compound	symmetry	case	theory	remark	result	experiment
Cu3TaTeSe3	R3m	-	r²SCAN	-	theoretical band gap 1.5 eV	-
I-copper tungsten sulfide	-	2D sheet, 2 layers	LDA	-	VBM depth below vacuum 5.9 eV	-
CSi7(11-20) surface	P3m1	7.3 Å film	WC	-	theoretical minimum direct band gap 0.516 eV	-
NbMn(10-10) surface	R-3m	5.2 Å film	MACE-MPA-0 (machine-learned potential)	-	surface formation energy 1.3 J m-2	-
TiSnO4	Cmmm	-	GGA-PBEsol	-	length of lattice vector a 6.631 Å; unit-cell edge length b 6.650 Å; cell parameter along the c axis 3.070 Å	-
TiSnS4	C2/m	sheet, 2 layers	PBE+D3(BJ)	doubtful	near-Fermi-level density of states (DOS, window half-width ≈ 0.2 eV) 0.135 states/eV per atom	-
ZnSnI4Br2	-	2D sheet	GGA-PBEsol	-	average nearest-neighbor distance 2.720 Å; z_max − z_min of the atomic positions 3.409 Å; length of lattice vector a 6.852 Å; unit-cell edge length b 12.09 Å; mean separation ⟨d⟩ between bromine and its 2 closest neighbors 2.653 Å; mean separation ⟨d⟩ between iodine and its 2 closest neighbors 2.823 Å	-
InGaO3	R-3	(0001) surface, 9.4 Å film	GGA-PBE	-	theoretical band gap 2.0 eV	bulk InGaO3 (β-Ga2O3 type, C2/m): band gap = 3.3 eV (approximate)
NbMoCr2N2	P4mm	-	GGA-PBE	-	mean atomic volume 11 Å^3/atom	-
ordered GaTe0.25Se0.75	P2/m	2D sheet, 1 layer	PBE+rVV10L	doubtful: it includes the strain energy of another functional's geometry	formation energy -0.4 eV/atom	-
ThAl2	P6/mmm	-	r²SCAN	-	near-Fermi-level density of states (DOS, window half-width ≈ 0.4 eV) 0.296 states/eV per atom	-
Y3Au2(1 0 0) surface	P4/mbm	4.0 Å film	GGA-PBEsol	-	surface formation energy 1.3 J m-2	-
ordered Ge0.75Si0.25	Cm	Si_Ge^{0} center (site 8 of 9), 36-atom cell, Ge-rich	r²SCAN	doubtful: it includes the strain energy of another functional's geometry	ΔEf 0.0 eV	-
As4P	Cm	V_As^{0} center (site 3 of 8), 30-atom cell	PBE+D3(BJ)	-	near-Fermi-level density of states (DOS, window half-width ≈ 0.4 eV) 0.263 states/eV per atom	-
In3NPAs	P3m1	-	GGA-PBEsol	-	length of lattice vector a 3.976 Å; cell parameter along the c axis 9.947 Å; D_calc 5.661 g/cm^3; average nearest-neighbor distance 2.375 Å; shortest interatomic contact 2.165 Å	-
Pt2Ni6GeSi7	Pm	Al_Ni center (site 6 of 6), 16.7% Al	GGA-PBE	-	near-Fermi-level density of states (DOS, window half-width ≈ 0.4 eV) 0.357 states/eV per atom	-